First-principles data

compound; space group; theory; remark; atomic volume [Å³ per atom]
CaCoMnGe₂; #119; r²SCAN; doubtful; 17.3